{"compound": "monoclinic HfO2", "space_group": "P2_1/c", "system": "H-La pair (H(i)–La(Hf)), net magnetization 0 μB (q = 0), 1 μB (q = -1)", "method": "DD-r2SCAN", "remark": "one charge is never the lowest (negative U); from an extrapolated curve; such barriers missed their lab check, and real ones can be far lower", "classical electron-capture energy barrier from the crossing of the configuration-coordinate curves, initial charge 0 [eV]": 0.07, "Marcus barrier for conduction-band electron capture by the 0 charge state [eV]": 0.07}